Computed values

HSE06@PBE predicts that a 2D sheet of YSbI6 (R3) (1 layer) has an ionization potential of 6.66 eV.